Calculations on atomic I adsorbed on Al-terminated Ni2Al3(10-11) with rev-vdW-DF2 yield a minimum adsorbate–surface I–Al distance of 2.83 Å.